When a nickel monoboride (111)/La₂BiO₂(101) junction is calculated with r2SCAN+rVV10, the work of separation W_sep is 1.99 J m⁻², the shortest interatomic distance across the interface is 1.41 Å and the contact potential is 3.42 eV.